DFT results

AlN (aluminium nitride), N_{i}-Si_{Al}, charge -1, spin 1/2, about C1 symmetry, nucleus: Si with 4 N at 1.71 to 1.85 Å, part of the defect and with the most spin by PBEsol on HSE06 geometries (remark: this charge is never the stable one) => N↑ − N↓ in the atom's Voronoi cell 0.277 electrons
polar orthorhombic hafnium dioxide (space group Pca2_1), N_{O}-F_{O}, charge +1, spin 1/2, on the O site with 3 Hf at a mean 2.10 Å and the O site with 3 Hf at a mean 2.10 Å, about C1 symmetry, nucleus: Hf with 1 N at 2.10 Å and 6 O at 2.13 to 2.22 Å, 2.1 Å from the atom with the most spin by HSE06 (remark: the electron may be partly the host's own) => N↑ − N↓ in the atom's Voronoi cell -0.002 electrons, N_s↑ − N_s↓ in the atom's PAW sphere -0.001 electrons, p-orbital spin population in the atom's PAW sphere -0.001 electrons, d-orbital spin population in the atom's PAW sphere -0.004 electrons
Si (elemental silicon), Au_{Si}-Al_{Si}, charge 0, spin 1, about C3v symmetry, nucleus: Si with 3 Si at 2.34 to 2.36 Å and 1 Au at 2.42 Å, 2.42 Å from the atom with the most spin, mean of 3 alike by HSE06 (remark: the ground state is unsure) => N↑ − N↓ in the atom's Voronoi cell 0.246 electrons, N_s↑ − N_s↓ in the atom's PAW sphere 0.009 electrons, p-orbital spin population in the atom's PAW sphere 0.093 electrons, d-orbital spin population in the atom's PAW sphere 0.004 electrons
Ge (germanium), V_{Ge}-Sb_{Ge}, at the measured lattice, charge -2, spin 1/2, about Cs symmetry, nucleus: Ge with 4 Ge at 2.46 to 2.53 Å, 2.53 Å from the atom with the most spin, mean of 2 alike by r²SCAN on HSE06 geometries (remark: probably depends on the cell's size) => N↑ − N↓ in the atom's Voronoi cell 0.059 electrons
4H-carborundum (space group P6_3mc), Re_{Si} defect, 4H polytype, charge +1, spin 1, on the quasi-cubic site of Si, about C3v symmetry, nucleus: Si with 4 C at 1.87 to 1.91 Å, 3.09 Å from the atom with the most spin, mean of 3 alike by PBEsol on HSE06 geometries => N↑ − N↓ in the atom's Voronoi cell 0.025 electrons
hexagonal lanthanum(III) oxide, Y_{La} defect, charge -1, spin 1/2, about Cs symmetry, nucleus: La with 7 O at 2.37 to 2.90 Å, 3.73 Å from the atom with the most spin, mean of 2 alike by DD-PBE0 on HSE06 geometries (remark: the defect's images may have set the spin's place) => N↑ − N↓ in the atom's Voronoi cell 0.074 electrons
sapphire (aluminium oxide), Ta_{Al} defect, charge -1, spin 3/2, about C3 symmetry, nucleus: Ta with 6 O at 2.11 to 2.16 Å, part of the defect and with the most spin by HSE06 => N↑ − N↓ in the atom's Voronoi cell 2.045 electrons, N_s↑ − N_s↓ in the atom's PAW sphere 0.204 electrons, p-orbital spin population in the atom's PAW sphere 0.001 electrons, d-orbital spin population in the atom's PAW sphere 1.983 electrons, f-projected spin magnetization within the atom's PAW sphere 0.002 electrons
c-boron nitride, N_{B} defect, charge +1, spin 1/2, about C3v symmetry, nucleus: B with 4 N at 1.51 to 1.57 Å, 1.51 Å from the atom with the most spin, mean of 3 alike by HSE06 => N↑ − N↓ in the atom's Voronoi cell -0.003 electrons, N_s↑ − N_s↓ in the atom's PAW sphere -0.004 electrons, p-orbital spin population in the atom's PAW sphere -0.010 electrons